DFT results

Q: What does r2SCAN give for GdDy3Ni4 in Pm, No. 6 (remark: 4f moments left out; the magnetic order is undecided)?
A: The maximum local magnetic moment is 7.11 μB, the magnetization is 0.55 T, the spin polarization ratio at the Fermi energy (absolute value) is 8 % and the ferromagnetic stabilization energy relative to the lowest competing magnetic order is 1 meV per magnetic atom.

Task: estimate the r2SCAN result for dilute-limit Cu incorporation in Ti7N6 in R-3, No. 148.
Answer: ΔH_sol(Cu) 2.81 eV, solution energy of Cu at the solubility limit 2.81 eV, ΔV_rel(Cu) 0.4 Å3 and change in heat of solution ΔH_sol on going from the elemental reference to saturation 0.00 eV

Q: What does r2SCAN give for Ba3Sr2Sc4NbO13 in P-1 (remark: the magnetic order is undecided)?
A: The maximum local magnetic moment is 0.05 μB and the magnetization is 0.03 T.

Q: What does r2SCAN give for the SrAl3 (100) surface in Cmcm, No. 63?
A: The surface energy is 0.85 J m⁻².

Q: What does r2SCAN give for YHgInS4 in Imma, No. 74?
A: The hydrogenic donor binding energy is 4.39 meV, the effective Bohr radius of a hydrogenic donor is 78.5 angstrom and the ε_static (point-charge screening) is 20.9.

Q: What does r2SCAN+U give for the GeMoO4 (110) surface in Cmmm, No. 65?
A: The surface energy is 1.34 J m⁻².

Q: What does r2SCAN give for AgAuSe in C2/m, No. 12?
A: The bulk elastic modulus is 44 GPa.

Task: estimate the r2SCAN+rVV10 result for CsY14Ni7Si7Cl14 in P-6.
Answer: atomic volume 27.2 Å³ per atom

Q: What does r2SCAN give for the (210) surface of Ag2CdO4 in Fd-3m (remark: perhaps lowered by a distortion)?
A: The surface energy is 0.56 J m⁻².

Q: What does the study of doping limits (r2SCAN, against HSE06's band edges) give for TbCuSeS in P21/c?
A: The VBM-referenced Fermi energy at the hole-doping limit is -0.38 eV and the n-type doping limit below the conduction band minimum is 0.79 eV.

Task: estimate the HSE06 result for Ba3IrO6 in R-3c, No. 167.
Answer: theoretical Eg 2.27 eV

Task: estimate the r2SCAN result for Sr2(SeO4)2·H2O in P3121, No. 152.
Answer: theoretical Eg 4.78 eV